Computed values

DFT (PBEsol) gives ordered CdSe$_{0.5}$S$_{0.5}$ [P-4m2, No. 115] (uniaxial strain ∥ [100]: +2%, transverse dimensions constant) (remark: without LO-TO splitting) an ω$_{max}$(Γ) of 243 cm^-1.

DFT (r2SCAN) predicts that Bi$_{2}$Cu$_{2}$PNCl$_{2}$ [R3m, No. 160] (pressurized to 1.5 GPa) has a density of electronic states g(E) within roughly 0.2 eV on either side of the Fermi level of 0.614 states/eV per atom.